{"formula": "TaTi2C2", "sg": "No. 15", "xc": "DFT (r2SCAN)", "elastic modulus c46 [GPa]": 24.5}
{"formula": "SrZnAsO5H", "sg": "No. 19", "xc": "DFT (r2SCAN)", "elastic modulus c11 [GPa]": 153, "elastic modulus c12 [GPa]": 46.0, "elastic modulus c13 [GPa]": 55.6, "elastic modulus c22 [GPa]": 98.7, "elastic modulus c23 [GPa]": 43.3, "elastic modulus c33 [GPa]": 178}
{"formula": "Ga5Y2", "sg": "No. 12", "xc": "DFT (r2SCAN)", "elastic modulus c44 [GPa]": 64.3, "elastic modulus c55 [GPa]": 60.5, "elastic modulus c66 [GPa]": 52.3, "elastic modulus c15 [GPa]": 14.5, "elastic modulus c25 [GPa]": 0.5, "elastic modulus c35 [GPa]": 7.1}
{"formula": "Cu3BiS3", "sg": "No. 19", "xc": "DFT (r2SCAN)", "elastic modulus c44 [GPa]": 23.6, "elastic modulus c55 [GPa]": 23.9, "elastic modulus c66 [GPa]": 12.0}
{"formula": "In6Ga", "sg": "C2/m", "xc": "DFT (r2SCAN)", "remark": "elastically unstable", "elastic modulus c46 [GPa]": 5.7}
{"formula": "In6Mg5Sr", "sg": "No. 65", "xc": "DFT (r2SCAN)", "elastic modulus c44 [GPa]": 15.5, "elastic modulus c55 [GPa]": 20.2, "elastic modulus c66 [GPa]": 23.2}
{"formula": "La5SeS4", "sg": "No. 71", "xc": "r2SCAN+rVV10", "elastic modulus c44 [GPa]": 21.8, "elastic modulus c55 [GPa]": 90.7, "elastic modulus c66 [GPa]": 21.8}
{"formula": "MoTaMg2O6", "sg": "No. 11", "xc": "r2SCAN+U", "elastic modulus c44 [GPa]": 59.7, "elastic modulus c55 [GPa]": 106, "elastic modulus c66 [GPa]": 77.9, "elastic modulus c15 [GPa]": 20.2, "elastic modulus c25 [GPa]": -6.2, "elastic modulus c35 [GPa]": -20.1}
{"formula": "PdZrGe", "sg": "No. 62", "xc": "DFT (r2SCAN)", "elastic modulus c11 [GPa]": 243, "elastic modulus c12 [GPa]": 120, "elastic modulus c13 [GPa]": 96.6, "elastic modulus c22 [GPa]": 243, "elastic modulus c23 [GPa]": 122, "elastic modulus c33 [GPa]": 290}
{"formula": "TlNO3-III", "sg": "Pnma", "xc": "DFT (r2SCAN)", "elastic modulus c11 [GPa]": 43.7, "elastic modulus c12 [GPa]": 18.6, "elastic modulus c13 [GPa]": 25.9, "elastic modulus c22 [GPa]": 47.1, "elastic modulus c23 [GPa]": 18.2, "elastic modulus c33 [GPa]": 41.0}
{"formula": "Mn3CAs", "sg": "No. 63", "xc": "DFT (r2SCAN)", "elastic modulus c44 [GPa]": 61.3, "elastic modulus c55 [GPa]": 84.4, "elastic modulus c66 [GPa]": 74.7}
{"formula": "In2S3", "sg": "Fddd", "xc": "DFT (r2SCAN)", "elastic modulus c44 [GPa]": 28.6, "elastic modulus c55 [GPa]": 23.0, "elastic modulus c66 [GPa]": 35.9}
{"formula": "skutterudite Ir2Sn3Te3", "xc": "r2SCAN+rVV10", "elastic modulus c15 [GPa]": 0.4}
{"formula": "Co3Ni5", "sg": "Pmm2", "xc": "DFT (r2SCAN)", "elastic modulus c11 [GPa]": 379, "elastic modulus c12 [GPa]": 131, "elastic modulus c13 [GPa]": 165, "elastic modulus c22 [GPa]": 412, "elastic modulus c23 [GPa]": 137, "elastic modulus c33 [GPa]": 349}
{"formula": "GaSr3Na3As4", "sg": "No. 186", "xc": "r2SCAN+rVV10", "elastic modulus c11 [GPa]": 69.4, "elastic modulus c12 [GPa]": 23.4, "elastic modulus c13 [GPa]": 19.7, "elastic modulus c33 [GPa]": 75.7, "elastic modulus c44 [GPa]": 23.7}
{"formula": "CaIrAl4", "sg": "Pmma", "xc": "DFT (r2SCAN)", "elastic modulus c11 [GPa]": 143, "elastic modulus c12 [GPa]": 73.0, "elastic modulus c13 [GPa]": 48.5, "elastic modulus c22 [GPa]": 162, "elastic modulus c23 [GPa]": 53.0, "elastic modulus c33 [GPa]": 144}
{"formula": "europium(II) borohydride (Eu(BH4)2)", "sg": "No. 60", "xc": "DFT (r2SCAN)", "elastic modulus c11 [GPa]": 30.7, "elastic modulus c12 [GPa]": 17.4, "elastic modulus c13 [GPa]": 11.5, "elastic modulus c22 [GPa]": 40.1, "elastic modulus c23 [GPa]": 16.3, "elastic modulus c33 [GPa]": 42.4}
{"formula": "SnGe4Te5", "sg": "No. 71", "xc": "r2SCAN+rVV10", "elastic modulus c11 [GPa]": 106, "elastic modulus c12 [GPa]": -5.0, "elastic modulus c13 [GPa]": 50.8, "elastic modulus c22 [GPa]": 164, "elastic modulus c23 [GPa]": -1.7, "elastic modulus c33 [GPa]": 106}
{"formula": "CaPdGa2Ge", "sg": "I4mm", "xc": "DFT (r2SCAN)", "elastic modulus c11 [GPa]": 119, "elastic modulus c12 [GPa]": 38.1, "elastic modulus c13 [GPa]": 72.4, "elastic modulus c33 [GPa]": 145, "elastic modulus c44 [GPa]": 33.8, "elastic modulus c66 [GPa]": 38.7}
{"formula": "Sn5Co3Ge", "sg": "No. 12", "xc": "DFT (r2SCAN)", "elastic modulus c11 [GPa]": 187, "elastic modulus c12 [GPa]": 21.0, "elastic modulus c13 [GPa]": 58.5, "elastic modulus c22 [GPa]": 226, "elastic modulus c23 [GPa]": 34.2, "elastic modulus c33 [GPa]": 148}
{"formula": "Fe2ZrHf", "sg": "No. 123", "xc": "DFT (r2SCAN)", "elastic modulus c11 [GPa]": 274, "elastic modulus c12 [GPa]": 76.6, "elastic modulus c13 [GPa]": 66.6, "elastic modulus c33 [GPa]": 287, "elastic modulus c44 [GPa]": 51.4, "elastic modulus c66 [GPa]": 58.6}
{"formula": "LaBaS2", "sg": "No. 194", "xc": "r2SCAN+rVV10", "elastic modulus c11 [GPa]": 98.3, "elastic modulus c12 [GPa]": 39.3, "elastic modulus c13 [GPa]": 47.0, "elastic modulus c33 [GPa]": 106, "elastic modulus c44 [GPa]": 46.9}
{"formula": "copper(II) selenate (CuSeO4)", "sg": "No. 11", "xc": "DFT (r2SCAN)", "elastic modulus c11 [GPa]": 142, "elastic modulus c12 [GPa]": 47.3, "elastic modulus c13 [GPa]": 54.6, "elastic modulus c22 [GPa]": 74.6, "elastic modulus c23 [GPa]": 40.9, "elastic modulus c33 [GPa]": 92.2}
{"formula": "BiAg3O3", "sg": "No. 80", "xc": "DFT (r2SCAN)", "elastic modulus c11 [GPa]": 81.4, "elastic modulus c12 [GPa]": 52.0, "elastic modulus c13 [GPa]": 53.3, "elastic modulus c33 [GPa]": 90.6, "elastic modulus c44 [GPa]": 21.3, "elastic modulus c66 [GPa]": 19.6}